formula  space group  method  electron effective mass m* [m0]
rhombohedral mercury cadmium iodide (HgCdI₂)  R3m  r2SCAN+rVV10  0.44
BaSbO2I  Cmcm  r2SCAN+rVV10  0.72
triclinic C₁₄H₁₃Cl₂NO₃  P1̄  r2SCAN+rVV10  15.00
cubic europium manganese hydride (Eu₂MnH₆)  Fm3̄m  DFT (r2SCAN)  4.60